Computed values

HSEsol gives LiAsO3 [#15] a calculated bandgap energy of 5.5 eV.